Computed values

## NaAgCdSe2 (P3m1)
r²SCAN results
density ρ: 5.51 g/cm³
energy relative to competing phases: 16 meV atom⁻¹
crystal binding energy relative to isolated atoms: 2.75 eV atom⁻¹

## La3In (P63/mmc)
LDA results
density ρ: 7.44 g/cm³
D(E_F): 1.44 per eV per atom

## OsBi2 (I4/mcm)
r²SCAN results
density ρ: 14.63 g/cm³
energy relative to competing phases: 614 meV atom⁻¹
crystal binding energy relative to isolated atoms: 3.61 eV atom⁻¹
D(E_F): 0.39 per eV per atom

## Zn3BeTe4 (P-43m)
r²SCAN+rVV10 results
density ρ: 5.58 g/cm³
energy relative to competing phases: 12 meV atom⁻¹
crystal binding energy relative to isolated atoms: 2.87 eV atom⁻¹

## lithium hexafluorosilicate (P321)
r²SCAN+rVV10 results
density ρ: 3.05 g/cm³
energy relative to competing phases: -89 meV atom⁻¹
crystal binding energy relative to isolated atoms: 4.91 eV atom⁻¹
experiment: density 2.914 g/cm³ (trigonal, X-ray density)

## double perovskite Cs2NaLuCl6
PBEsol results
density ρ: 3.80 g/cm³

## CuZn3 (P63/mmc)
r²SCAN results
density ρ: 8.22 g/cm³
energy relative to competing phases: -3 meV atom⁻¹
crystal binding energy relative to isolated atoms: 2.17 eV atom⁻¹
D(E_F): 0.20 per eV per atom

## cesium hexafluorosilicate (Fm-3m)
r²SCAN results
density ρ: 3.86 g/cm³
energy relative to competing phases: -87 meV atom⁻¹
crystal binding energy relative to isolated atoms: 4.69 eV atom⁻¹

## Y2SbO2 (I4/mmm)
PBEsol results
density ρ: 5.78 g/cm³
D(E_F): 0.13 per eV per atom

## wurtz-stannite Cu2MgSiS4
r²SCAN results
density ρ: 3.43 g/cm³
energy relative to competing phases: 2 meV atom⁻¹
crystal binding energy relative to isolated atoms: 4.09 eV atom⁻¹
experiment: density 3.392 g/cm³ (orthorhombic, from X-ray cell)

## Sc5Pt9Si7 (P-6)
r²SCAN results
density ρ: 10.80 g/cm³
energy relative to competing phases: -24 meV atom⁻¹
crystal binding energy relative to isolated atoms: 6.14 eV atom⁻¹
D(E_F): 0.16 per eV per atom

## Tl2HgSiSe4 (I-42m)
r²SCAN+rVV10 results
density ρ: 7.39 g/cm³
energy relative to competing phases: -1 meV atom⁻¹
crystal binding energy relative to isolated atoms: 3.11 eV atom⁻¹
experiment: density 7.39 g/cm³ (tetragonal, X-ray density)

## Sc2O3 (R-3c)
r²SCAN results
density ρ: 3.92 g/cm³
energy relative to competing phases: 37 meV atom⁻¹
crystal binding energy relative to isolated atoms: 7.14 eV atom⁻¹
experiment: Sc2O3 (Ia-3): density 3.88 g/cm³, cohesive energy 7.07 eV per atom (heats of formation)

## NaCuTe (P4/nmm)
r²SCAN results
density ρ: 5.29 g/cm³
energy relative to competing phases: 31 meV atom⁻¹
crystal binding energy relative to isolated atoms: 3.00 eV atom⁻¹

## Cr3Si-type Mo3Pt
PBEsol results
density ρ: 13.17 g/cm³
D(E_F): 0.95 per eV per atom

## Li3LaAs2 (P-3m1)
r²SCAN results
density ρ: 4.45 g/cm³
energy relative to competing phases: -19 meV atom⁻¹
crystal binding energy relative to isolated atoms: 3.58 eV atom⁻¹

## Cs2LiYI6 (Fm-3m)
r²SCAN+rVV10 results
density ρ: 4.47 g/cm³
energy relative to competing phases: 1 meV atom⁻¹
crystal binding energy relative to isolated atoms: 3.30 eV atom⁻¹

## ErPtSi (Pnma)
r²SCAN results
density ρ: 11.92 g/cm³
energy relative to competing phases: 8 meV atom⁻¹
D(E_F): 0.39 per eV per atom

## Tl2HgSnTe4 (I-42m)
r²SCAN+rVV10 results
density ρ: 7.90 g/cm³
energy relative to competing phases: -17 meV atom⁻¹
crystal binding energy relative to isolated atoms: 2.66 eV atom⁻¹

## KZnSb (P63/mmc)
r²SCAN+rVV10 results
density ρ: 4.12 g/cm³
energy relative to competing phases: -99 meV atom⁻¹
crystal binding energy relative to isolated atoms: 2.30 eV atom⁻¹

## YAgSe2 (P3m1)
r²SCAN results
density ρ: 5.58 g/cm³
energy relative to competing phases: 19 meV atom⁻¹
crystal binding energy relative to isolated atoms: 4.43 eV atom⁻¹
experiment: YAgSe2 (orthorhombic, AgErSe2 type, P212121): density 5.79 g/cm³ (X-ray density)

## K4BeAs2 (R-3m)
r²SCAN+rVV10 results
density ρ: 2.22 g/cm³
energy relative to competing phases: -48 meV atom⁻¹
crystal binding energy relative to isolated atoms: 2.51 eV atom⁻¹

## Heusler ScPd2Al
PBEsol results
density ρ: 7.55 g/cm³
D(E_F): 0.48 per eV per atom

## L12 LuAl3 (Pm-3m)
r²SCAN results
density ρ: 5.91 g/cm³
energy relative to competing phases: -42 meV atom⁻¹
crystal binding energy relative to isolated atoms: 4.23 eV atom⁻¹
D(E_F): 0.28 per eV per atom

## Cs2LiLuBr6 (Fm-3m)
r²SCAN+rVV10 results
density ρ: 4.78 g/cm³
energy relative to competing phases: -18 meV atom⁻¹
crystal binding energy relative to isolated atoms: 3.74 eV atom⁻¹

## Ni3Sn-type La3Al (P63/mmc)
r²SCAN results
density ρ: 5.95 g/cm³
energy relative to competing phases: -26 meV atom⁻¹
crystal binding energy relative to isolated atoms: 4.11 eV atom⁻¹
D(E_F): 1.15 per eV per atom
experiment: density 5.971 g/cm³ (hexagonal, X-ray density)

## hexagonal lithium zinc antimonide
r²SCAN results
density ρ: 5.31 g/cm³
energy relative to competing phases: -45 meV atom⁻¹
crystal binding energy relative to isolated atoms: 2.32 eV atom⁻¹
experiment: density 5.222 g/cm³ (GaGeLi type)

## K4ZnAs2 (R-3m)
r²SCAN+rVV10 results
density ρ: 2.47 g/cm³
energy relative to competing phases: -50 meV atom⁻¹
crystal binding energy relative to isolated atoms: 2.21 eV atom⁻¹

## CeCoGe2 (Cmcm)
r²SCAN results
density ρ: 7.72 g/cm³
energy relative to competing phases: -19 meV atom⁻¹
crystal binding energy relative to isolated atoms: 4.75 eV atom⁻¹
D(E_F): 0.83 per eV per atom

## Ce3SnN (Pm-3m)
r²SCAN results
density ρ: 7.49 g/cm³
energy relative to competing phases: -36 meV atom⁻¹
crystal binding energy relative to isolated atoms: 5.11 eV atom⁻¹
D(E_F): 1.15 per eV per atom

## rubidium lead bromide (Cmcm)
r²SCAN+rVV10 results
density ρ: 5.00 g/cm³
energy relative to competing phases: 8 meV atom⁻¹
crystal binding energy relative to isolated atoms: 3.13 eV atom⁻¹

## CaPtSi (P21/c)
r²SCAN results
density ρ: 7.33 g/cm³
energy relative to competing phases: 23 meV atom⁻¹
crystal binding energy relative to isolated atoms: 5.19 eV atom⁻¹
D(E_F): 0.21 per eV per atom